| crystal | system | theory | remark | result |
|---|---|---|---|---|
| substitutional Mn on the Al sublattice at the Al<sub>3</sub>Sc(111)/bilayer graphene coincidence interface | solute substituted into the most highly compressed Al site, one per 0.87 nm², 3:16 surface cells matched, rotation angle 30°, graphene strains 1.8% and 1.8% | r²SCAN+rVV10 | not checked against measurements; an idealized interface, with no sites tried inside the graphene | solute segregation energy, referenced to a substitutional site in bulk Al<sub>3</sub>Sc (negative values favour segregation) 0.22 eV |
| cobalt substituted for aluminum at the coincidence-site-lattice (CSL) interface of Al<sub>3</sub>Sc(111) and Ru(0001) | solute coverage 1 atom per 0.87 nm², 3:13 coincidence cell, 16.1° rotation, Ru strained 2.7% and 2.7% | GGA-PBEsol | not checked against measurements; an idealized interface, with no sites tried inside the Ru | min E<sub>seg</sub> vs. substitutional solute in bulk Al<sub>3</sub>Sc (E<sub>seg</sub> < 0: segregation favored) 0.13 eV |